HgZnBr4, sheet; DFT-PBE; electron affinity 4.63 eV
ScAsSe2Te, two-dimensional crystal, using the ScSbSe2Te cell parameters; DFT-PBEsol (remark: doubtful); electron affinity 5.41 eV
GeSb2STe3, two-dimensional crystal, -3% in-plane uniaxial strain perpendicular to the shortest lattice vector; HSE03 (remark: doubtful); electron affinity 4.60 eV
Ti4N4Cl3Br, two-dimensional crystal; r²SCAN+rVV10 (remark: doubtful); electron affinity 5.90 eV
AuCuO4Br2, sheet; hybrid DFT (HSE06); electron affinity 5.87 eV
BiSbS3, two-dimensional crystal, under an in-plane biaxial strain of +2.4%; DFT-PBEsol; electron affinity 5.26 eV
BiGaS3, sheet; HSE06@PBE; electron affinity 3.95 eV
W2S3Se, two-dimensional crystal, uniaxially strained by +3% along a shortest lattice vector; HSE06@PBE (remark: doubtful); electron affinity 3.22 eV